DFT results

| formula | case | functional | remark | result |
|---|---|---|---|---|
| amorphous SiO2 surface with 4.1 OH groups per nm² | band of the antisymmetric Si-O stretch of O bonded to two Si (mixed with the O-C stretch of CH3 bonded to O; one mode per cell) at the reacting site after the step O-H* + Si(nPr)(OMe)3 → O-Si(OMe)3* + C3H8, cell area 1.5 nm² | DFT (PBEsol) | not checked against measurements; one small patch, and a learned potential made the glass; the product may have lower forms | infrared intensity (per cell, field normal to the surface) 50 km/mol |
| PH3 adsorbed on bare amorphous HfO2 | coverage 0.84 per nm², intact | r²SCAN+rVV10 | one small patch, and a learned potential made the glass | net Bader charge on the adsorbate 0.11 e; vacuum level shift on adsorption -0.58 eV |